LiNa2N3C3O3 (#8) by DFT (r2SCAN) (remark: doubtful: it includes the strain energy of another functional's geometry) → E_mix (ref. NaNCO and LiNCO, both R3m) 6.655 meV per atom